Within r²SCAN+rVV10, Rb3UPu3S8 (space group No. 166) is found to have a principal component of the electric field gradient at the rubidium site of -5.48 ×10²¹ V/m², an asymmetry parameter of the electric field gradient at Rb of 0.35, a Rb quadrupolar coupling magnitude of 17.7 MHz and a highest Rb NQR frequency of 9.02 MHz. Ni2IrZn (space group No. 65) was studied in r²SCAN, where its principal component of the electric field gradient at the nickel site equals -2.10 ×10²¹ V/m², its asymmetry parameter of the electric field gradient at Ni equals 0.65, its Ni quadrupolar coupling magnitude equals 8.24 MHz, its highest Ni NQR frequency equals 4.40 MHz, its principal component of the electric field gradient at the zinc site equals -4.32 ×10²¹ V/m² and its asymmetry parameter of the electric field gradient at Zn equals 0.94. Within r²SCAN, GdTcSi (space group No. 129) is found to have a principal component of the electric field gradient at the gadolinium site of -6.84 ×10²¹ V/m², an asymmetry parameter of the electric field gradient at Gd of 0.00, a Gd quadrupolar coupling magnitude of 210 MHz, a highest Gd NQR frequency of 105 MHz, a principal component of the electric field gradient at the technetium site of 14.4 ×10²¹ V/m² and an asymmetry parameter of the electric field gradient at Tc of 0.00. Within r²SCAN, Sc4CoPd2Ag (space group No. 166) is found to have a principal component of the electric field gradient at the cobalt site of 1.34 ×10²¹ V/m², an asymmetry parameter of the electric field gradient at Co of 0.00, a Co quadrupolar coupling magnitude of 13.6 MHz, a highest Co NQR frequency of 2.91 MHz, a principal component of the electric field gradient at the palladium site of -0.38 ×10²¹ V/m² and an asymmetry parameter of the electric field gradient at Pd of 0.00. Y4RuRh2 (space group No. 139) was studied in r²SCAN, where its principal component of the electric field gradient at the yttrium site equals 10.1 ×10²¹ V/m², its asymmetry parameter of the electric field gradient at Y equals 0.18, its principal component of the electric field gradient at the ruthenium site equals 4.92 ×10²¹ V/m², its asymmetry parameter of the electric field gradient at Ru equals 0.00, its Ru quadrupolar coupling magnitude equals 54.8 MHz and its highest Ru NQR frequency equals 16.4 MHz. Within r²SCAN+U, MgMnF5 (space group No. 2) is found to have a principal component of the electric field gradient at the magnesium site of 1.40 ×10²¹ V/m², an asymmetry parameter of the electric field gradient at Mg of 0.19, a Mg quadrupolar coupling magnitude of 6.75 MHz and a highest Mg NQR frequency of 2.01 MHz. Within r²SCAN+U, Bi2MnTiO6 (space group No. 6) is found to have a principal component of the electric field gradient at the manganese site of -4.25 ×10²¹ V/m², an asymmetry parameter of the electric field gradient at Mn of 0.67, a Mn quadrupolar coupling magnitude of 33.9 MHz, a highest Mn NQR frequency of 9.49 MHz, a principal component of the electric field gradient at the titanium site of -0.78 ×10²¹ V/m² and an asymmetry parameter of the electric field gradient at Ti of 0.89. Within r²SCAN, KLiYF5 (space group No. 14) is found to have a principal component of the electric field gradient at the potassium site of -1.15 ×10²¹ V/m², an asymmetry parameter of the electric field gradient at K of 0.70, a K quadrupolar coupling magnitude of 1.68 MHz, a highest K NQR frequency of 0.904 MHz, a principal component of the electric field gradient at the lithium site of 0.08 ×10²¹ V/m² and an asymmetry parameter of the electric field gradient at Li of 0.63. Within r²SCAN, Ca2Ni4Ge3As (space group P4mm) is found to have a principal component of the electric field gradient at the arsenic site of 11.9 ×10²¹ V/m², an asymmetry parameter of the electric field gradient at As of 0.00, an As quadrupolar coupling magnitude of 89.6 MHz and a highest As NQR frequency of 44.8 MHz. Within r²SCAN+rVV10, Ba3LaInS6 (space group R-3c) is found to have a principal component of the electric field gradient at the barium site of 4.74 ×10²¹ V/m², an asymmetry parameter of the electric field gradient at Ba of 0.47, a Ba quadrupolar coupling magnitude of 27.1 MHz, a highest Ba NQR frequency of 14.0 MHz, a principal component of the electric field gradient at the lanthanum site of -14.1 ×10²¹ V/m² and an asymmetry parameter of the electric field gradient at La of 0.00. Within r²SCAN, K2Tl2MnO6 (space group C2/m) is found to have a principal component of the electric field gradient at the manganese site of -0.40 ×10²¹ V/m², an asymmetry parameter of the electric field gradient at Mn of 0.59, a Mn quadrupolar coupling magnitude of 3.21 MHz and a highest Mn NQR frequency of 0.911 MHz. Within r²SCAN, MnAu2 (space group I4/mmm) is found to have a principal component of the electric field gradient at the manganese site of 0.34 ×10²¹ V/m², an asymmetry parameter of the electric field gradient at Mn of 0.00, a Mn quadrupolar coupling magnitude of 2.75 MHz and a highest Mn NQR frequency of 0.825 MHz. Within r²SCAN, SrNiAgGe (space group No. 129) is found to have a principal component of the electric field gradient at the germanium site of 3.94 ×10²¹ V/m², an asymmetry parameter of the electric field gradient at Ge of 0.00, a Ge quadrupolar coupling magnitude of 18.7 MHz and a highest Ge NQR frequency of 3.11 MHz. Sr3UN4 (space group No. 13) was studied in r²SCAN, where its principal component of the electric field gradient at the uranium site equals -22.2 ×10²¹ V/m² and its asymmetry parameter of the electric field gradient at U equals 0.96. Within r²SCAN, Mg2AgZn2 (space group No. 15) is found to have a principal component of the electric field gradient at the zinc site of 4.70 ×10²¹ V/m², an asymmetry parameter of the electric field gradient at Zn of 0.15, a Zn quadrupolar coupling magnitude of 13.9 MHz and a highest Zn NQR frequency of 4.14 MHz. Within r²SCAN, Zr2VAlN (space group No. 123) is found to have a principal component of the electric field gradient at the nitrogen site of -3.15 ×10²¹ V/m², an asymmetry parameter of the electric field gradient at N of 0.00, a N quadrupolar coupling magnitude of 1.56 MHz and a highest N NQR frequency of 1.17 MHz.